Calculated properties

TASK gives Sn substituting for Ga, with H added, near the a-Al₂O₃/a-InGaZnO₄ interface (2.5 Å into the a-InGaZnO₄ from interface 1) (remark: one site in one model; the glass itself may hold the carrier; includes a wider rearrangement of the stack; the same calculation in HSE06 missed its lab check) a +2/0 trap level above the valence band edge of amorphous InGaZnO₄ of 2.30 eV.
r2SCAN predicts that O vacancy near the amorphous SiO₂/amorphous InGaZnO₄ interface (model 2) (z = 5.5 Å into a-InGaZnO₄ (z = 0 at interface 2), bonding neighbors: 3 Ga, 1 In) (remark: one site in one model; one charge is only metastable; not converged with the cell's size; a lower structure may be missing; the same calculation in HSE06 missed its lab check) has a +2/+1 trap level above the valence band edge of amorphous InGaZnO₄ of 2.93 eV.
TASK predicts that V_O–F complex near the a-HfO₂/a-InGaZnO₄ interface (1.0 Å into the a-InGaZnO₄ from interface 1) (remark: one site in one model; a metastable level in HSE06; the glass itself may hold the carrier; includes a wider rearrangement of the stack; the same calculation in HSE06 missed its lab check) has a 0/-1 trap level above the valence band edge of amorphous InGaZnO₄ of 2.07 eV.